First-principles data

At the r2SCAN on HSE06 geometries level, Rh_Al in alpha-Al2O3 (charge -1, spin 1/2, about C1 symmetry, nucleus: O with 3 Al at 1.82 to 1.98 Å and 1 Rh at 2.07 Å, 2.07 Å from the atom with the most spin) (remark: in a test radical the isotropic part was over 25% off the all-electron value) shows an a_iso(¹⁷O) of -14.3 MHz and an A_dip(¹⁷O) (A∥ = A_iso + 2A_dip) of -2.27 MHz.
According to rev-vdW-DF2, the reaction Si3H8* → SiH3SiH2* + SiH3* on Si-terminated Mo3Si(110) precovered with 5.9 I per nm² (1.35 nm² cell) (remark: this method missed its lab check on clean surfaces' barriers; the layer rearranges into a higher form than its reference, and a lower one may exist; no saddle, and the path may rise further) has an E_max of the proposed path vs. gas-phase reactant of 1.19 eV.
At the r2SCAN+rVV10 level, Yb in place of Ga at the 180° domain wall on (21-30) in wurtzite GaN (an IDB* with a kink every 2½ cells, whose step moves those kinks, charge 0, one defect per 87 Å² of wall) (remark: not checked against measurements) shows a migration barrier for the domain-wall step through the defect, easier direction of 0.865 eV, an energy barrier for the DW to step through the point defect, hard direction of motion of 0.877 eV, an overall energy barrier for the domain wall to pass the defect, easier direction of 1.259 eV, an overall activation energy for the domain wall to cross the defect, harder direction of 1.332 eV and a barrier to domain-wall motion in the defect-free reference, same wall area of 1.138 eV.
According to PBEsol ΔSCF on HSE06 geometries, an O atom (bonded to 1 H at 0.98 Å and 2 Zr at 2.21 to 2.31 Å; bonded to the added H; 5.4 Å into the amorphous ZrO2 from the interface) at interstitial H (charge +1; 5.1 Å into the amorphous ZrO2 from the interface) in a stack of non-crystalline ZrO2 layer over a non-crystalline Al2O3 underlayer (remark: atoms' shifts narrowly missed their lab check; one small model of the interface; includes a wider rearrangement of the stack) has a ΔE_B(O 1s) relative to the same atom in the defect-free system of 1.53 eV, an initial-state contribution to the O 1s core-level shift relative to the same atom without the defect of 0.75 eV and a screening part of the defect-induced O 1s core-level shift (same atom, with vs. without the defect) of 0.78 eV.
According to PBEsol on HSE06 geometries, Rh_Ge in argutite (GeO2) (charge +1, spin 1, about D2h symmetry, nucleus: Ge with 6 O at 1.85 to 1.90 Å, 3.47 Å from the atom with the most spin, mean of 4 alike) (remark: the isotropic part lacks core polarization) has a ⁷³Ge isotropic HF parameter a of 0.62 MHz and an anisotropic ⁷³Ge hyperfine coupling constant b (A∥ = a + 2b) of -0.08 MHz.
At the GGA-PBEsol level, La at the Σ3 (111)[1-10] symmetric tilt grain boundary in fcc Cu (one solute atom per 0.66 nm²) (remark: only its sign in r2SCAN was checked against measurements) shows a Rice-Wang change in work of separation per solute atom, solute at its most stable site on either fracture surface (negative if embrittling) of -3.21 eV.
At the HSE level, interstitial O near the Si(001)/HfO2 interface (0.6 Å into the Si from interface 1, the upper (001) face of Si against HfO2, bonded to 2 Si at charge 0, bonded to 1 Hf + 1 Si at charge -2) (remark: one site in one model; its depth differs with its charge) shows a total spin moment in charge state -2 of 0.00 Bohr magnetons, a d_min of the O atom (bond to Si, q = -2) of 1.618 angstrom and a net atomic charge on the O atom from IAO population analysis, charge state -2 of -0.87 e.
At the HSE06 on r2SCAN+rVV10 geometries level, rock salt AlN with Y on 16.7% of the cation sites (stress-free, one quasi-random Al40Y8N48 cell) (remark: the same calculation in r2SCAN+rVV10 missed its lab check) shows an energy relative to the wurtzite-type (B4) structure of 322.1 meV per formula unit.
At the B3LYP-D4/C-PCM level, the second intermediate in the aqueous cleavage of the Si-O bond of Si(OH)3-OSi(CH3)3 (a cluster model of a silylated oxide or low-k film) by HF (3 further explicit waters, etchant at 1 mol/L, associative path; at this point: adduct) shows a r(Si–O_leaving) of 1.859 angstrom, a d(Si–F) of the new bond of 1.717 angstrom and an angle of the new bond relative to the bond to the leaving group of 180 degrees.
At the optB86b-vdW on r2SCAN geometries level, Rh migration by the interstitial mechanism in Ta2C (P-3m1) (remark: not checked against measurements) shows an in-plane migration barrier, (001) plane of 3.39 eV, an upper bound on the migration barrier for three-dimensional diffusion of 3.71 eV and a dissolution energy of Rh at the rate-limiting saddle point (reference: bulk rhodium) of 8.30 eV.
At the RPBE//r2SCAN+rVV10 level, the etch reaction LaF3(s) + 3 CH3SH(g) → La(SCH3)3(g) + 3 HF(g) of LaF3 (bulk) (P-3c1) (remark: only r2SCAN+rVV10 has a lab check's verdict) shows an overall reaction energy per atom removed of 5.38 eV.
At the rev-vdW-DF2//r2SCAN+rVV10 level, the reaction H2O(g) → O(surface) + H2(g) on Ge(110), with one H on each top Ge atom, after adsorbing 0.7 O per nm² (1.36 nm² cell) (remark: r2SCAN+rVV10 missed its lab check on metals) shows a mean ΔE_rxn from zero up to this coverage of -0.10 eV.